Q: What does PBE give for TaAsO5 in #129 (remark: doubtful)?
A: The harmonic mean of the directional hole effective masses is 2.931 m₀.

Task: estimate the PBE+D3(BJ) result for In4Ga4S3Se5 in #6.
Answer: harmonic mean of the directional hole effective masses 0.209 m₀